DFT results

SrAg4Sb2 (strontium silver antimonide) (R-3m, rhombohedral), compare: mixture; PBEsol against the same mixture; formation energy with respect to competing phases (PBEsol): 10 meV per atom
NaSn4As3 (sodium tin arsenide) (R-3m, rhombohedral); r2SCAN, from the Fermi surface; ⟨ħω_p⟩: 2.64 eV